Computed values

Q: What does DD-PBE0 on HSE06 geometries give for a vacancy of N in wurtzite AlN (space group P63mc) (charge 0, spin 1/2, about Cs symmetry, nucleus: Al with 3 N at 1.88 to 1.90 Å, with the most spin)?
A: The ²⁷Al quadrupolar coupling constant is 8.68 MHz and the atomic spin population (Voronoi partitioning) is 0.171 electrons.